Calculated properties

Q: What does r2SCAN+rVV10 give for a (0001)-oriented rhombohedral TeSe2 surface in R-3m (outermost layer Se, subsurface Te, from the bulk band edges)?
A: The electron affinity is 5.21 eV.

Task: estimate the r2SCAN+U result for a (10-12)-oriented trigonal YCrSeO6 surface in P-31c (outermost layer O, subsurface 2 O, O, CrSe and 2 O, from the bulk band edges).
Answer: electron affinity 4.17 eV

Q: What does HSE06 give for a (10-10)-oriented beta-copper thiocyanate surface in P6_3mc (outermost layer CuSCN, subsurface CuSCN, from the bulk band edges)?
A: The electron affinity is 2.34 eV.

Q: What does r²SCAN give for the (114) surface of Be4Te3Se in P-4m2 (ending in Be4Te3Se over Be4Te3Se, from the bulk band edges)?
A: The electron affinity is 3.19 eV.

Task: estimate the HSE06 result for the (0001) surface of Ca3N2 in R-3c (ending in N over 3 Ca, from the bulk band edges).
Answer: electron affinity 0.85 eV

Q: What does r2SCAN+rVV10 give for the (100) surface of TeO2 in P-1 (ending in TeO over O, from the bulk band edges)?
A: The electron affinity is 2.86 eV.

Task: estimate the r2SCAN+U result for a (010)-oriented triclinic V4OF11 surface in P1 (outermost layer 2 F, subsurface V2OF, from the bulk band edges).
Answer: electron affinity 6.28 eV

Task: estimate the HSE06 result for a (010)-oriented monoclinic Na2Cu2ZrS4 surface in C2/m (outermost layer Na2Cu2ZrS4, subsurface Na2Cu2ZrS4, from the bulk band edges).
Answer: electron affinity 3.46 eV

Task: estimate the r2SCAN+rVV10 result for a (110)-oriented monoclinic CsSbSe2 surface in P2_1/c (outermost layer CsSe, subsurface SbSe, from the bulk band edges).
Answer: electron affinity 2.77 eV

Q: What does r²SCAN give for the (110) surface of Mg3P2 in Ia-3 (ending in Mg3P over 2 P, from the bulk band edges)?
A: The electron affinity is 3.25 eV.

Q: What does r²SCAN give for a (101)-oriented tetragonal BaCe2FeS5 surface in I4/mcm (outermost layer 1.5 S (out of 2 S), subsurface Ce, from the bulk band edges)?
A: The electron affinity is 4.38 eV.

Q: What does r²SCAN give for the (10-1) surface plane of monoclinic Gd(SO4)(OH) in P2_1/c (outermost layer O (out of O4H2), subsurface O (out of GdO), S, O, Gd (out of GdO), O, O3H2 (out of O4H2) and O, from the bulk band edges)?
A: The electron affinity is 3.35 eV.

Task: estimate the r2SCAN+rVV10 result for the (110) surface of ZnGaAlTe4 in I-4 (ending in half a plane of GaTe2 over Te, from the bulk band edges).
Answer: electron affinity 4.36 eV

Task: estimate the HSE06 result for a (101)-oriented chalcopyrite zinc tin arsenide surface (outermost layer a half layer of As, subsurface Zn, from the bulk band edges).
Answer: electron affinity 4.12 eV

Task: estimate the r²SCAN result for the (001) surface plane of orthorhombic thallium(I) tetrafluoroborate (TlBF4) in Pnma (outermost layer F, subsurface F and Tl, from the bulk band edges).
Answer: electron affinity 2.11 eV

Q: What does r²SCAN give for a (10-1)-oriented monoclinic Ca2MgMoO6 surface in P2_1/c (outermost layer O, subsurface O and O, from the bulk band edges)?
A: The electron affinity is 4.07 eV.